| compound | space group | functional | result |
|---|---|---|---|
| Th6Sb3AsP2 | C2/m | r²SCAN+rVV10 | ε2^inter(3 eV) 11; ε2^inter(5 eV) 8.0 |
| Y3RuIn3Ge2 | P-62m | r²SCAN | ε2^inter(3 eV) 22; ε2^inter(5 eV) 8.6 |
| Y4PtTeS2 | P2/m | r²SCAN | ε2^inter(0.5 eV) 39; ε2^inter(0.75 eV) 27; ε2^inter(1 eV) 19; ε2^inter(1.25 eV) 13; ε2^inter(1.5 eV) 7.5; ε2^inter(2 eV) 5.7 |
| Ba2MgIn | Fm-3m | r²SCAN | ε2^inter(3 eV) 4.2; ε2^inter(5 eV) 3.2 |
| La2MgIr5B2 | P4/mbm | r²SCAN | ε2^inter(0.5 eV) 62; ε2^inter(0.75 eV) 33; ε2^inter(1 eV) 23; ε2^inter(1.25 eV) 19; ε2^inter(1.5 eV) 20; ε2^inter(2 eV) 21 |
| Cu2HfIn | P6_3/mmc | r²SCAN | ε2^inter(3 eV) 13; ε2^inter(5 eV) 11 |
| Sc5Sn2Ge2 | Cmce | r²SCAN | ε2^inter(0.5 eV) 28; ε2^inter(0.75 eV) 37; ε2^inter(1 eV) 33; ε2^inter(1.25 eV) 22; ε2^inter(1.5 eV) 18; ε2^inter(2 eV) 16 |
| NiPt5Zn6 | P2/m | r²SCAN | ε2^inter(3 eV) 11; ε2^inter(5 eV) 6.8 |
| ordered Zr0.5Ti1.5Pd | P4mm | r²SCAN | ε2^inter(0.5 eV) 58; ε2^inter(0.75 eV) 50; ε2^inter(1 eV) 38; ε2^inter(1.25 eV) 36; ε2^inter(1.5 eV) 38; ε2^inter(2 eV) 30 |
| ScHfPt4Al2 | P-6m2 | r²SCAN | ε2^inter(3 eV) 16; ε2^inter(5 eV) 8.2 |
| Ba3Mn2ScO9 | P-3m1 | r²SCAN+U | ε2^inter(0.5 eV) 6.6; ε2^inter(0.75 eV) 2.0; ε2^inter(1 eV) 0.73; ε2^inter(1.25 eV) 0.16; ε2^inter(1.5 eV) 0.07; ε2^inter(2 eV) 3.1 |
| Dy3Ni6Al2 | Im-3m | r²SCAN | ε2^inter(0.5 eV) 94; ε2^inter(0.75 eV) 63; ε2^inter(1 eV) 35; ε2^inter(1.25 eV) 26; ε2^inter(1.5 eV) 26; ε2^inter(2 eV) 29 |
| LaRhSi | P2_13 | r²SCAN | ε2^inter(0.5 eV) 44; ε2^inter(0.75 eV) 32; ε2^inter(1 eV) 31; ε2^inter(1.25 eV) 36; ε2^inter(1.5 eV) 32; ε2^inter(2 eV) 21 |
| MgAu2 | C2/m | r²SCAN | ε2^inter(0.5 eV) 71; ε2^inter(0.75 eV) 54; ε2^inter(1 eV) 27; ε2^inter(1.25 eV) 17; ε2^inter(1.5 eV) 14; ε2^inter(2 eV) 13 |
| Nb2Rh3In2 | R-3m | r²SCAN | ε2^inter(3 eV) 24; ε2^inter(5 eV) 10 |
| MgTiIr4Zn2 | P4/mmm | r²SCAN | ε2^inter(3 eV) 18; ε2^inter(5 eV) 7.8 |